Simulation summary

| Formula | Space group | Case | Functional | Remark | Result | measured |
|---|---|---|---|---|---|---|
| TiAgAl$_2$(110) | P4/mmm, no. 123 | 4.1 Å film | PBE | - | vacuum work function 4.04 eV | - |
| WSSe | R3m, no. 160 | nanosheet, 4 layers | PET-OMAD-S+D3(BJ) (machine-learned potential) | - | cleaving energy 0.97 J m-2 | - |
| platinum disulphide | - | neutral S-on-Pt antisite (S$_\text{Pt}$) in a sheet, under +2% of biaxial strain in its plane, 36-atom cell | PBEsol | - | ionization potential 5.60 eV | - |
| ordered MgSn$_{0.5}$Si$_{0.5}$O$_3$ | R3, no. 146 | B replacing Si (B$_\text{Si}$), 1 in 4 | r2SCAN+D3(BJ) | - | substitution energy 4.60 eV | - |
| ordered Mg$_{0.5}$Zn$_{0.5}$WO$_4$ | P2, no. 3 | vanadium replacing W (site 1 of 2), 1 in 8 | r2SCAN | - | total spin moment per cell 1 Bohr magnetons; largest atomic spin magnetic moment 0.218 Bohr magnetons | - |
| cubic gallium monoarsenide(110) | - | 10.0 Å film | PBE+D3(BJ) | doubtful: it includes the strain energy of another functional's geometry | specific surface energy 0.83 J m-2 | surface energy = 0.86 J/m² (zinc-blende, (110) face) |
| tetragonal strontium zirconium oxide | - | - | HSE06@PBE | - | theoretical band gap 5.52 eV | - |
| BiSbSeTe2 | Pm | sheet, 2 layers | HSE06 | - | theoretical minimum direct band gap 0.784 eV | - |
| gray antimony (Sb) | - | (11$\bar{2}$0) surface plane, 8.7 Å film | revPBE+D3(BJ) | doubtful | density of states within about 0.2 eV of the Fermi energy 0.158 states/eV per atom | - |
| Al$_2$Cu(110) | Pmmm, no. 47 | 4.3 Å film | MS2 | doubtful: it includes the strain energy of another functional's geometry | specific surface energy 1.11 J m-2 | - |
| potassium yttrium tetrafluoride(11$\bar{2}$0) | R$\bar{3}$m, no. 166 | 4.0 Å film | PBE | - | mean NN distance 2.231 Å; film thickness measured between the outermost atomic centers 2.599 Å; closest atom–atom distance 2.133 Å | - |
| antimony tritelluride | - | nanosheet, under -0.5% of biaxial strain in its plane | LDA | - | ionization potential 5.05 eV | - |